amorphous InGaZnO4 (cooled at 270 K/ps), In atom (bonded to 5 O; 3.26 Å from the defect) at interstitial H (charge +1; as a hydroxyl; nearest metals Ga at 2.4 Å, Zn at 2.4 Å, Zn at 2.6 Å, Zn at 2.9 Å and Zn at 3.2 Å) by HSE06 on r2SCAN geometries (remark: such values missed their lab check, which had only other elements; a learned potential made the glass) => quadrupole coupling C_Q of ¹¹⁵In -159 MHz